Simulation summary

transition-state theory on rev-vdW-DF2//r2SCAN+rVV10 predicts that the reaction O-[C3H9Si]* + ZnEt2 → O-ZnEt* + [C3H9Si]Et (ZnEt2 = diethylzinc) at a full inhibitor layer of (dimethylamino)trimethylsilane (bound by SiMe3(NMe2) + H* → SiC3H9* + C2H7N; 2.5 per nm²), less one molecule per cell, on amorphous HfO2 surface with an OH density of 6.7 nm⁻² (1.19 nm² supercell, gas pressure 10 Pa) (remark: not checked against measurements; one patch of a glass that a learned potential made; with estimated vibrations) has a log10 of the site-normalised net rate (s⁻¹) at 150 °C, parallel reactions not considered of -17.9, a log10 of the site-normalised net rate (s⁻¹) at 250 °C, parallel reactions not considered of -14.6 and a log10 of the site-normalised net rate (s⁻¹) at 350 °C, parallel reactions not considered of -12.4.